H4SnP2F2 in C2/m, no. 12, -2% biaxial strain in the (001) plane
functional: r2SCAN+D3(BJ)
longest H bond length in the first coordination shell: 1.412 angstrom
εzz (z normal to the (001) plane): 2.360 %

CaGaH5 in P21, +2% biaxial strain in the (001) plane
functional: r2SCAN
longest H bond length in the first coordination shell: 2.587 angstrom
εzz (z normal to the (001) plane): -1.511 %

AgHSe in Aem2, no. 39, +2% biaxial strain in the (100) plane
functional: r2SCAN+D3(BJ)
longest H bond length in the first coordination shell: 1.471 angstrom
εzz (z normal to the (100) plane): -1.934 %

SiH3I in Pmn21, at 3 GPa
functional: HSE06+D3
longest H bond length in the first coordination shell: 1.474 angstrom
relative change in volume ΔV/V0: -28.36 %

HfSeH2 in Pmn2_1, no. 31, +2% uniaxial strain along [100]
functional: r2SCAN
longest H bond length in the first coordination shell: 2.195 angstrom
mean transverse strain ε_trans: -0.324 %

CsHO in Cmc2_1, no. 36, -1.5% biaxial strain in the (001) plane
functional: r2SCAN
longest H bond length in the first coordination shell: 0.971 angstrom
εzz (z normal to the (001) plane): 1.630 %

ordered Cs0.5Rb0.5HS in Pm, no. 6, +1.5% biaxial strain in the (100) plane
functional: HSE06
longest H bond length in the first coordination shell: 1.344 angstrom

TlTeH in P-1, no. 2
functional: rVV10
longest H bond length in the first coordination shell: 0.753 angstrom